When triclinic YTaBr₇F (P1) is calculated with optB88-vdW (remark: doubtful), the direction-averaged hole mass m_h (harmonic mean) is 2.784 m₀.

We ran revTPSS on orthorhombic TiWO₅ (Pmc2₁) (remark: doubtful) and found that its direction-averaged hole mass m_h (harmonic mean) is 1.734 m₀.

When ZrWO5 (I4mm) is calculated with PBE (remark: doubtful), the direction-averaged hole mass m_h (harmonic mean) is 1.631 m₀.

We ran PBE+D3(BJ) on orthorhombic Na₂KSe₃ (Amm2) (remark: doubtful: the gap is so narrow that the bands may be inverted) and found that its direction-averaged hole mass m_h (harmonic mean) is 1.157 m₀.

We ran PBE on In3AlO6 (R3) (+5.4% shear strain between [1-100] and [0001]) (remark: doubtful) and found that its direction-averaged hole mass m_h (harmonic mean) is 2.504 m₀.

We ran PBE on MgO (Fm-3m) (+0.75% uniaxial strain along [110]) and found that its direction-averaged hole mass m_h (harmonic mean) is 0.848 m₀, its E_strain is 0.438 meV atom⁻¹ and its longitudinal stress in uniaxial tension (+) or compression (−) is 2.162 GPa.

When monoclinic La₃ScO₆ (Cm) is calculated with PBE (remark: doubtful), the direction-averaged hole mass m_h (harmonic mean) is 2.708 m₀.

When monoclinic ordered Ge₀.₅Si₀.₅O₂ (C2) (+1.5% uniaxial strain along [100]) is calculated with PBE (remark: doubtful), the direction-averaged hole mass m_h (harmonic mean) is 4.444 m₀.

When orthorhombic Sr₂ZrTiO₆ (Amm2) is calculated with PBEsol (remark: doubtful), the direction-averaged hole mass m_h (harmonic mean) is 1.384 m₀.

We ran LDA on rhombohedral YScIn₂N₄ (R3̄m) and found that its direction-averaged hole mass m_h (harmonic mean) is 0.595 m₀.

We ran PBEsol on anatase (TiO₂) and found that its direction-averaged hole mass m_h (harmonic mean) is 1.404 m₀. Measurements on TiO2 (I41/amd) find a hole mass of 0.8 m_e (anatase, 298 K).

We ran LDA on monoclinic InGaAl₂O₆ (Cm) (-0.75% biaxial strain in the (010) plane) and found that its direction-averaged hole mass m_h (harmonic mean) is 2.734 m₀, its E_strain is 1.295 meV atom⁻¹ and its mean in-plane stress σ_∥ (positive = tensile) is -2.674 GPa.